First-principles data

β-Si3N4(0001) with 6.0 NH2 and 6.0 NH per nm², etch step (*N)Si(OH)3 + H2O(g) → *NH + Si(OH)4(g) (H2O breaking the last Si-N back bond; once the site has reacted with 2 H2O), 1.50 nm² cell by rev-vdW-DF2//r²SCAN+rVV10 (remark: not checked against measurements) -> adsorption energy before reaction (negative if bound) -0.51 eV, reaction energy (from the separated reactants to the separated products) -0.08 eV, reaction energy (from the separated reactants to the adsorbed products, before desorption) -1.20 eV, desorption energy of the gaseous product 1.12 eV
hydroxyl-covered monoclinic HfO2(-111) with OH densities of 2.3 nm⁻² (terminal) and 2.3 nm⁻² (bridging), C atom (bonded to 3 C and Ru; one of 2 alike) of intact adsorbed tricarbonyl(2,3-dimethylbutadiene)ruthenium, surface coverage 0.76 nm⁻² by HSE06 ΔSCF on r²SCAN+rVV10 geometries (remark: its lab check passed, but had no case like this) -> core-level C 1s binding energy (from the vacuum level of the adsorbate-free surface, calibrated to one measured line) 290.94 eV
SiI4* → SiI3* + I* on the Si-terminated TaSi2(10-12) surface by RPBE//rev-vdW-DF2 (remark: not checked against measurements; the surface itself rearranges) -> reaction energy (each species adsorbed separately) -1.21 eV
TiN(100) (clean surface), MoO2Cl2 adsorbed on a full inhibitor layer of HCOOH (bound by HCOOH → CHO2* + ½ H2; 5.6 per nm²), less one molecule per cell,, A = 1.78 nm² per cell by r²SCAN+rVV10 (remark: not checked against measurements) -> molecular adsorption energy (negative if bound) -2.42 eV
the gas-phase ion-pair formation e⁻ + SnCp → Sn⁺ + Cp⁻ + e⁻ by B2GP-PLYP-D3(BJ)//ωB97X-D3(BJ) (remark: not checked against measurements) -> thermochemical threshold energy at 0 K 7.75 eV
gas-phase reaction AsMe2(NCO) → AsMe2 + NCO by ωB97M(2)//PBE0-D3(BJ) (remark: not checked against measurements) -> bond dissociation enthalpy at 298 K 348.6 kJ/mol
a-SiO2 carrying 1.4 free OH nm⁻², reaction Si* + 2 B(CH3)3(g) → [2 B in Si's place, with 2 CH3 adsorbed]* + Si(CH3)4(g) at a top Si atom (originally bonded to 4 O), surface area of 1.45 nm² per cell by ωB97M-V//r²SCAN+rVV10 (remark: not checked against measurements; a state may be metastable; one patch of a glass that a learned potential made; the site is in a strained three-membered ring; the surface is metastable, as it has a lower form) -> reaction energy of the conversion -2.45 eV
α-aluminum(III) oxide in R-3c, diffusion of O-site F via O vacancies, path: the lowest for long-range travel, charge +1 by r2SCAN meta-GGA (remark: a rival form or path lies close; a doubtful electronic state; not checked against measurements) -> migration barrier at a hydrostatic volume change of -1.5% 4.614 eV, migration barrier at a hydrostatic volume change of +1.5% 4.474 eV, migration barrier at -2% biaxial strain in the (001) plane 4.850 eV, migration barrier at +2% biaxial strain in the (001) plane 4.160 eV, migration barrier at -1% strain under uniaxial stress along [100] in the most favourable orientation 4.593 eV, migration barrier at +1% strain under uniaxial stress along [100] in the most favourable orientation 4.476 eV
[CeF4(OH)(H2O)]²⁻(aq), S = 1/2 state in an octahedral environment by ωB97M-V/SMD//B3LYP-D4 with no outer waters -> intrinsic atomic orbital charge on Ce 1.24 e, mean intrinsic atomic orbital charge per F ligand -0.68 e, intrinsic atomic orbital charge on the water ligand 0.11 e, intrinsic atomic orbital charge on the hydroxide ligand -0.62 e, intrinsic atomic orbital charge on the most positive H 0.421 e, spin population on Ce 1.02
GaN(10-10), with one F on each top Ga and one H on each top N, etch step *NH + HBr(g) → Br (on 1 Ga) + *NH-H (HBr splitting its H-Br bond), 0.99 nm² cell by RPBE//r²SCAN+rVV10 (remark: not checked against measurements) -> activation barrier (from the adsorbed state) 2.14 eV, transition-state energy (relative to the separated reactants) 2.14 eV, reverse barrier 0.51 eV
bare (-111) surface of monoclinic ZrO2, C atom (bonded to 3 H and N; C-N 1.46 Å) of intact adsorbed Hf(NMe2)4, surface coverage 0.75 nm⁻² by HSE06 ΔSCF on r²SCAN+rVV10 geometries (remark: not checked against measurements) -> core-level C 1s binding-energy shift (relative to C bonded to 3 H and N in gaseous Hf(NMe2)4) -0.15 eV
Mo((CH3)3CN)2(N(CH3)2)2 adsorbed on Mo(110) precovered with 4.6 O per nm², in-plane cell area 1.75 nm² by rev-vdW-DF2 (remark: this method missed its lab check on clean surfaces) -> adsorption energy (negative if bound) -4.09 eV, change in adsorption energy from the clean surface (positive if weaker) 0.59 eV